DFT results

| crystal | space group | system | theory | result |
|---|---|---|---|---|
| monoclinic RbNaMgO2 | C2/c | (001) in-plane biaxial strain of -1.5% | DFT-r2SCAN | longest Rb–X distance (X = first-shell neighbor) 3.251 angstrom; ε_⊥ (normal to the (001) plane) 1.206 % |
| monoclinic CsRb2InBr4 | P2/m | ε_[010] = +1.2%, uniaxial | DFT-r2SCAN | longest Rb–X distance (X = first-shell neighbor) 3.538 angstrom; average transverse strain -0.453 % |
| monoclinic RbKAuAs | P21/m | (010) in-plane biaxial strain of -1.5% | DFT-r2SCAN | longest Rb–X distance (X = first-shell neighbor) 4.234 angstrom; ε_⊥ (normal to the (010) plane) 1.576 % |
| orthorhombic RbSc2Cl7 | Cmmm | - | DFT-r2SCAN | longest Rb–X distance (X = first-shell neighbor) 3.466 angstrom |
| monoclinic Rb2AcBiS4 | P2/m | pressure: 4 GPa | DFT-r2SCAN | longest Rb–X distance (X = first-shell neighbor) 3.293 angstrom; ΔV/V_0 -8.081 % |
| monoclinic Rb2NaInI4 | P2/m | (100) in-plane biaxial strain of -1.5% | DFT-r2SCAN | longest Rb–X distance (X = first-shell neighbor) 3.717 angstrom; ε_⊥ (normal to the (100) plane) 1.786 % |
| monoclinic Rb2H2Te | C2/c | (100) in-plane biaxial strain of -0.8% | DFT-r2SCAN | longest Rb–X distance (X = first-shell neighbor) 4.405 angstrom |
| monoclinic CsRb5Au2Br4 | C2/m | (001) in-plane biaxial strain of -0.5% | DFT-r2SCAN | longest Rb–X distance (X = first-shell neighbor) 3.518 angstrom; ε_⊥ (normal to the (001) plane) 0.610 % |
| triclinic RbLi2InBr5Cl | P1 | pressure: 4 GPa | DFT-r2SCAN | longest Rb–X distance (X = first-shell neighbor) 3.240 angstrom; ΔV/V_0 -17.06 % |
| Rb2AuCuSe2 | C2/m | +2% uniaxial strain along [001] | DFT-r2SCAN | longest Rb–X distance (X = first-shell neighbor) 3.746 angstrom; average transverse strain -0.529 % |
| orthorhombic RbInSe | Cmcm | ε_[010] = +2%, uniaxial | DFT-r2SCAN | longest Rb–X distance (X = first-shell neighbor) 4.421 angstrom; average transverse strain -0.328 % |
| orthorhombic CsRbLi4BiSb | Pmm2 | pressure: 2 GPa | DFT-HSE06 | longest Rb–X distance (X = first-shell neighbor) 3.964 angstrom; ΔV/V_0 -9.781 % |
| monoclinic CsRbK2Cd4As4 | C2/m | ε_[001] = -1.2%, uniaxial | DFT-r2SCAN | longest Rb–X distance (X = first-shell neighbor) 3.882 angstrom; average transverse strain 0.346 % |